Calculated properties

r²SCAN+rVV10 run on Ir(111) (clean), band of the rock of CH3 bonded to N (the 4th highest in wavenumber of 4 such; 5 modes per cell) at the reacting site after the step Hf(NMe2)4 → Hf(NMe2)3* + NMe2*, cell area 1.0 nm² (remark: such values missed their lab check in r2SCAN+rVV10; the product may have lower forms) finished: harmonic wavenumber (intensity-weighted mean) = 1077 cm-1, harmonic wavenumber with D in place of H = 827 cm-1
r²SCAN+rVV10 run on α-cristobalite SiO2(101) with 4.9 single silanols per nm², band of the Si-O stretch of OH bonded to Si (3 modes per cell) at the reacting site after the step O-HfCl3* + MeNH2 → O-HfCl2(NHMe)* + HCl (earlier: HfCl4 binds at O-H and loses Cl as HCl), 1.6 nm² cell (remark: such values missed their lab check in r2SCAN+rVV10; the product may have lower forms) finished: harmonic wavenumber (intensity-weighted mean) = 967 cm-1, harmonic wavenumber with D in place of H = 954 cm-1
rev-vdW-DF2 run on Pt(111) (clean), band of the symmetric Mo-Cl stretch of Cl bonded to Mo (one mode per cell) at the reacting site after the step MoO2Cl2 → MoOCl2* + O*, cell area 1.1 nm² (remark: such values missed their lab check in r2SCAN+rVV10; the product may have lower forms) finished: harmonic wavenumber = 355 cm-1
PBEsol at r²SCAN's lattice run on m-ZrO2, Si_Zr–Sc_Zr center, charge -1, C1 symmetry, local vibrational mode: the 3rd highest of 3, mainly a stretch of O-Si (remark: its lab check passed, but had no case like this) finished: harmonic wavenumber = 826 cm-1
r2SCAN run on wurtzite AlN (space group P63mc), O_N–B_Al center, charge 0, Cs symmetry, local vibrational mode: the only one, mostly of atoms other than the defect's B and O, in a phonon gap (remark: its lab check passed, but had no case like this) finished: harmonic wavenumber = 595 cm-1, harmonic wavenumber (¹⁰B in place of ¹¹B at the defect's B) = 596 cm-1
PBEsol run on amorphous InGaZnO4 surface carrying 6.9 × 10¹⁴ OH/cm², band of the O-Zn stretch of Zn bonded to two O (mixed with the In-O stretch of O bonded to Ga, In and Zn; one mode per cell) at the reacting site after the step O-H* + O-ZnEt* → (O)2Zn* + C2H6 (earlier: ZnEt2 binds at O-H and loses Et as C2H6), cell area 1.2 nm² (remark: such values missed their lab check in r2SCAN+rVV10; one small patch, and a learned potential made the glass; the product may have lower forms) finished: harmonic wavenumber = 709 cm-1
rev-vdW-DF2 run on bare Mo(110), band of the up-and-down vibration of H bonded to three Mo (mixed with the in-plane vibration of H bonded to three Mo; one mode per cell) at the reacting site after the step NMe2* → MeN=CH2* + H* (earlier: NMe2 is adsorbed alone), 1.1 nm² cell (remark: such values missed their lab check in r2SCAN+rVV10; the product may have lower forms) finished: harmonic wavenumber = 1224 cm-1
HSE06 at r²SCAN's lattice run on cubic Y2O3 (space group Ia-3), Si_Y–Ca_Y center, charge 0, C1 symmetry, local vibrational mode: the 3rd highest of 4, mainly a stretch of O-Si (remark: its lab check passed, but had no case like this) finished: harmonic wavenumber = 764 cm-1
PBEsol run on hydroxylated m-HfO2(-111) surface (OH coverage: 2.3 nm⁻² terminal, 2.3 nm⁻² bridging), band of the bend of OH bonded to two Hf (the lower in wavenumber of 2 such; one mode per cell) at the reacting site before the step OH* + MeSO3H → O3SMe* + H2O, cell area 1.3 nm² (remark: such values missed their lab check in r2SCAN+rVV10) finished: harmonic wavenumber = 1022 cm-1
r²SCAN+rVV10 run on Ru(0001) surface with a (2×2) overlayer of O in hcp hollows at 0.25 ML coverage, band of the rock of CH3 bonded to Ru (the lower in wavenumber of 2 such; one mode per cell) at the reacting site after the step InMe3 → InMe2* + Me*, cell area 1.0 nm² (remark: such values missed their lab check in r2SCAN+rVV10; the product may have lower forms) finished: harmonic wavenumber = 611 cm-1, harmonic wavenumber with D in place of H = 460 cm-1
r²SCAN+rVV10 run on hydroxylated α-Al2O3(0001) surface with 15.3 bridging OH groups per nm², band of the antisymmetric C-H stretch of CH3 bonded to N (the lower in wavenumber of 2 such; 2 modes per cell) at the reacting site before the step O-H* + O-SiMe2(NMe2)* → (O)2SiMe2* + HNMe2 (earlier: SiMe2(NMe2)2 binds at O-H and loses NMe2 as HNMe2), cell area 1.4 nm² (remark: such values missed their lab check in r2SCAN+rVV10) finished: harmonic wavenumber (intensity-weighted mean) = 2987 cm-1, anharmonic wavenumber (Morse estimate) = 2852 cm-1, harmonic wavenumber with D in place of H = 2211 cm-1
PBEsol run on β-Si3N4(0001) with 6.0 NH2 and 6.0 NH per nm², band of the bend of NH bonded to two Si (one mode per cell) at the reacting site before the step N-HfCl3* + N2H4 → N-HfCl2(NHNH2)* + HCl (earlier: HfCl4 binds at N-H and loses Cl as HCl), 1.5 nm² cell (remark: such values missed their lab check in r2SCAN+rVV10) finished: harmonic wavenumber = 1187 cm-1
rev-vdW-DF2 run on Rh(111) (clean), band of the Ti-Cl stretch of Cl bonded to Ti (one mode per cell) at the reacting site after the step TiCl4 → TiCl3* + Cl*, cell area 1.0 nm² (remark: such values missed their lab check in r2SCAN+rVV10; the product may have lower forms) finished: harmonic wavenumber = 429 cm-1
rev-vdW-DF2 run on Ta(110) (clean), band of the bend of CH bonded to two C and Ru (mixed with the C-C stretch of CH bonded to two C and Ru; the highest in wavenumber of 6 such; 2 modes per cell) at the reacting site after the step RuCp2 → Ru(C5H5)* + C5H5*, cell area 1.2 nm² (remark: such values missed their lab check in r2SCAN+rVV10; the product may have lower forms) finished: harmonic wavenumber (intensity-weighted mean) = 1407 cm-1
HSE06 at r²SCAN's lattice run on 4H-SiC (space group P63mc), Sc on Si's site next to Si on C's site, 4H polytype, charge +3, Cs symmetry, local vibrational mode: the 3rd highest of 3, mostly of atoms other than the defect's Si, in a phonon gap (remark: its lab check passed, but had no case like this) finished: harmonic wavenumber = 652 cm-1
PBEsol run on Cu(100) (clean), band of the rock of CH3 bonded to N (the 2nd highest in wavenumber of 4 such; one mode per cell) at the reacting site after the step SiMe3(NMe2) → SiMe3* + NMe2*, cell area 1.0 nm² (remark: such values missed their lab check in r2SCAN+rVV10; the product may have lower forms) finished: harmonic wavenumber = 1088 cm-1
PBEsol at r²SCAN's lattice run on zinc-blende GaAs (space group F-43m), B on Ga's site next to Cu on Ga's site, charge -1, Cs symmetry, local vibrational mode: the highest of 3 finished: harmonic wavenumber (64-site cell, one k-point) = 536 cm-1
PBEsol at r²SCAN's lattice run on bixbyite In2O3 (space group Ia-3), W_In–N_O center, charge +2, C1 symmetry, local vibrational mode: the 2nd highest of 6, mostly of atoms other than the defect's N (remark: its lab check passed, but had no case like this) finished: harmonic wavenumber = 675 cm-1
rev-vdW-DF2 run on Si(100)-(2×1), with one H on each dimer atom, band of the C-C stretch of CH3 bonded to C (mixed with the N-C stretch of CH2 bonded to C and N; Si-N stretch of N bonded to two C and Si; the lower in wavenumber of 2 such; one mode per cell) at the reacting site after the step Si-H* + Hf(NEtMe)4 → Si-NEtMe* + HfH(NEtMe)3, 1.2 nm² cell (remark: the product may have lower forms) finished: harmonic wavenumber = 892 cm-1
PBEsol at r²SCAN's lattice run on wurtzite GaN (space group P63mc), B on Ga's site next to interstitial N, charge 0, Cs symmetry, local vibrational mode: the 3rd highest of 10 finished: harmonic wavenumber = 786 cm-1
RPBE at r²SCAN's lattice run on wurtzite BeO (space group P63mc), F on O's site next to interstitial H, charge -2, Cs symmetry, local vibrational mode: the 2nd highest of 3 finished: harmonic wavenumber (104-site cell, one k-point) = 1902 cm-1
RPBE at r²SCAN's lattice run on tetragonal SrTiO3 (space group I4/mcm), Na on Sr's site next to interstitial H, charge 0, C1 but nearly Cs symmetry, local vibrational mode: the only one, mainly a stretch of O-H (remark: the perfect host has unstable modes in r2SCAN) finished: harmonic wavenumber = 3677 cm-1
r2SCAN run on zinc-blende InP (space group F-43m), P_In–C_P center, charge -1, C3v symmetry, local vibrational mode: the highest of 6, mainly a stretch of P-C finished: harmonic wavenumber = 762 cm-1, harmonic wavenumber (64-site cell, one k-point) = 794 cm-1, harmonic wavenumber (¹³C in place of ¹²C at the defect's C) = 738 cm-1
rev-vdW-DF2 run on W(110) (clean), band of the Mo-Cl stretch of Cl bonded to Mo and W (mixed with the Mo-Cl stretch of Cl bonded to Mo and two W; one mode per cell) at the reacting site before the step MoCl3* → MoCl2* + Cl* (earlier: MoCl5 dissociates at its bond to Cl, then the fragment gives Cl to the face), cell area 1.1 nm² (remark: such values missed their lab check in r2SCAN+rVV10; one Cl had left the Mo atom beforehand, which the equation doesn't show) finished: harmonic wavenumber = 302 cm-1